* TiIr$_2$Ga in I4/mmm, -3% [001] uniaxial strain: rSCAN computed E$_g$ 0.00 eV
* calcium selenite in P2$_1$/c, +0.75% isotropic strain within the (010) plane: DFT-PBEsol computed E$_g$ 4.21 eV
* Cu$_3$AsS$_3$Se in Cm, -0.75% isotropic strain within the (010) plane: DFT-HSE06 (remark: doubtful) computed E$_g$ 0.53 eV
* Hg$_2$Tl$_4$SeO in P2/m: PBEsol+D3 computed E$_g$ 0.00 eV
* Sn$_6$Si$_3$C in I$\bar{4}$m2, P = 4 GPa: DFT-HSE06 computed E$_g$ 0.00 eV
* Fe$_9$Al$_2$Ge in P$\bar{3}$m1: HISS computed E$_g$ 0.00 eV
* Ni$_6$CoSi$_7$ in P4/mmm, -0.5% isotropic strain within the (100) plane: DFT-HSE06 computed E$_g$ 0.00 eV
* NaLi$_2$AcBi$_2$ in P$\bar{3}$m1: DFT-HSE06 computed E$_g$ 0.72 eV
* Ag$_2$P$_2$Se$_7$ in C2/m: DFT-HSE06 computed E$_g$ 0.00 eV
* PtAg in Pm-3m: mBEEF computed E$_g$ 0.00 eV
* TaMoCN in P3m1, +1% isotropic strain within the (0001) plane: OFR2 computed E$_g$ 0.00 eV
* K$_2$ScInO$_4$ in P$\bar{6}$m2: CAM-B3LYP computed E$_g$ 7.05 eV
* InAl$_3$P$_3$Sb in Pmm2, -1% [001] uniaxial strain: HSE06@PBE computed E$_g$ 1.58 eV
* HfMoSiC$_3$ in P3m1: DFT-HSE06 computed E$_g$ 0.00 eV
* CaSn$_2$Bi$_2$ in P6$_3$/mmc: DFT-HSE06 computed E$_g$ 0.00 eV
* C$_4$H$_{12}$Ge in Pnma: rVV10 computed E$_g$ 5.25 eV
* C$_5$H$_{13}$N$_3$O$_3$ in P$\bar{1}$, +1% isotropic strain within the (001) plane: r²SCAN0 computed E$_g$ 6.79 eV
* CaSO in Imm2: DSH computed E$_g$ 3.91 eV
* AuCu$_2$Sn$_4$ in C2/m: optPBE-vdW computed E$_g$ 0.00 eV
* chloranil (C$_6$Cl$_4$O$_2$), biaxially strained by +4.5% in the (001) plane, cell otherwise fixed: SCAN0 computed E$_g$ 3.55 eV
* tin(IV) oxide in Fd$\bar{3}$m, +4.5% shear, axes [110] and [001]: GW (G₀W₀@PBE) computed E$_g$ 3.44 eV; vs experiment: unstrained SnO2 (P42/mnm): band gap 3.6 eV (bulk)
* CoNi$_3$Al$_4$ in Pmmm, biaxially strained by +2% in the (100) plane, cell otherwise fixed: DFT-r2SCAN computed E$_g$ 0.00 eV
* Ni$_2$AuAl$_5$ in P2: v2-sregTM computed E$_g$ 0.00 eV
* Ir$_2$CuAl$_4$ in R$\bar{3}$m: BLYP computed E$_g$ 0.00 eV